Computed values

formula; space group; system; theory; shortest F-Ru distance [Å]; displacement of F off the lattice site [Å]
hexagonal Ru; P63/mmc, hexagonal; defect pair of silicon and off-center fluorine, each replacing one ruthenium atom,, 3.46 Å pair in a 96-site cell, parent sites 3.79 Å apart, 2 host atoms common to both first shells, F–Ru coordination number 3; DFT-r2SCAN; 2.16; 0.69